First-principles data

formula & space group & case & theory & result \\
\hline
BaMnPF & P4/nmm & neutral Mn-on-P antisite, 32-atom cell & DFT-PBEsol & electronic density of states near the Fermi level (within about 0.4 eV) 0.631 states/eV per atom; max. atomic spin moment ms 1.537 μB \\
Li4Ca2MgSi2N6 & C2/m & arsenic at the nitrogen position (7-fold site), 5.56% As & DFT-HSE06 & a-axis lattice constant 5.968 Å; length of lattice vector b 9.998 Å; lattice constant c 5.680 Å; average distance from the dopant site to its nearest neighbor 2.258 Å; relative change in volume per atom 5.845 % \\
Sn3PtS4Se4 & P1 & neutral sulfur vacancy (site 2 of 4), 24-atom cell & r²SCAN+D3(BJ) & calculated largest energy gap near the Fermi level 0.277 eV; calculated ε(lowest unoccupied) − ε(highest occupied) 0.277 eV \\
MgHg2Zn2Te5 & R3m & - & PET-OMAD-S (machine-learned potential) & E_f -0.4 eV/atom \\
GdCu & Pm-3m & (110) surface, 7.3 Å film & DFT-PBEsol & average distance from each atom to its closest neighbor 2.896 Å; extent of the slab's atomic coordinates along the surface normal 4.899 Å; smallest interatomic separation 2.802 Å \\
Eu2Co3RuSi4 & C222 & - & DFT-r2SCAN & bulk modulus 108 GPa \\
(110) V2MoMn surface & F-43m & 6.2 Å film & N12 & work function 4.4 eV \\
InAl2NP2 & Imm2 & - & PBEsol+D3(BJ) & calculated electronic band gap 0.9 eV \\